First-principles data

Within r2SCAN meta-GGA, La5 O12 Y3 (I212121) is found to have an index of refraction for a-polarized light of 1.985, a n (E ∥ b) of 1.980 and a n (E ∥ c) of 1.984. langasite-type La3Ga5SnO14 was studied in r2SCAN meta-GGA, where its ordinary refractive index equals 1.944 and its n (E ∥ c) equals 1.958.